DFT results

formula, space group, case, functional, CQ(⁶⁷Zn) [MHz], η_EFG, spin density integrated over the atom's Voronoi cell [electrons], s-orbital spin population in the atom's PAW sphere [electrons], p-orbital spin population in the atom's PAW sphere [electrons], d contribution to the site's PAW-sphere spin magnetisation [electrons]
wurtzite zinc oxide, P6_3mc, "F_O-N_O associate, charge +1, spin 1/2, about Cs symmetry, nucleus: Zn with 3 O at 1.95 to 1.97 Å and 1 N at 2.03 Å, 2.03 Å from the atom with the most spin, mean of 2 alike", HSE06, 14.1, 0.71, 0.053, 0.001, 0.023, 0.032